Crystal & Symmetry & Method & Calculated smallest valence-to-conduction band separation at the same k-point [eV] & Calculated band gap with SOC [eV] & Calculated SOC-corrected minimum direct gap [eV] \\
\hline
In2AlSbSe6 & C2/c & HSE & 1.91 & 1.82 & 1.87 \\